Simulation summary

formula, case, theory, remark, result
LaCl₃ (101̄0), "reaction La* + 3 Cl* + 3 C2H6(g) → La vacancy + La(C2H5)3(g) + 3 HCl(g) at a top La atom (originally bonded to 8 Cl), in-plane supercell area: 1.96 nm2", r²SCAN+rVV10, this method missed its lab check on which materials etch, energy of the overall reaction per atom removed 13.12 eV
adsorbate-free diamond(100)-(2×1) with symmetric dimers, "etch step CHF3(g) → CF2 (near the surface, with no covalent bond to it) + F (on 1 C) + H (on 1 C) (CHF3 breaking its C-F bond), lateral cell size: 1.01 nm²", r²SCAN+rVV10, not checked against measurements; other bonds change too; r2SCAN+rVV10's magnetism here may be an artefact, "activation energy E_a with respect to the adsorbed reactant state 1.71 eV; E(TS) − E(separated reactants) 1.43 eV; backward activation energy E_a,b 2.14 eV; overall reaction barrier, taken as the greatest climb from any state to one after it 1.71 eV"
second transition state in the aqueous cleavage of the Si-N bond of Si(NH2)2F-N(SiH3)2 (a cluster model of silicon nitride) by HO2⁻ (keeping its O-O bond), "3 further explicit waters, etchant at 1 mol/L, associative path; at this point: H transfer", B3LYP-D4/C-PCM, -, Si–N distance to the leaving group 1.764 Å; imaginary frequency magnitude 830 1/cm
"amorphous multicomponent oxide with In, Ga and Zn cations in a mole ratio of 3:2:1", "Zn atom (bonded to 4 O; 2.35 Å from the defect) at an O vacancy holding one H (charge -1; as H on metal; the missing O was bonded to 2 In, 1 Ga and 1 Zn; nearest metals Ga at 2.1 Å, In at 2.1 Å, Zn at 2.5 Å, In at 2.5 Å and In at 3.6 Å)", HSE06 on r²SCAN geometries, "such values missed their lab check; a learned potential made the glass; metals trap two of the electrons, and in HSE06 such forms are almost never as stable as charge +1; includes a lasting rearrangement of the glass; the sign means little, as η is near 1", ⁶⁷Zn quadrupolar coupling constant C_Q -17.5 MHz